Calculated properties

r2SCAN+rVV10 run on a CuInP2S6-type monolayer of AgInP2Se6, in a form with no polar shift, on the polar form's lattice (remark: not checked against measurements; it has no polar well) finished: energy difference from the polar phase = -0.01 meV per 10-atom cell
r2SCAN+rVV10 run on CuGaP2S6 monolayer isostructural with monolayer CuInP2S6, high-symmetry nonpolar form, at the FE lattice parameters (remark: not checked against measurements) finished: energy difference from the polar phase = 217.36 meV per 10-atom cell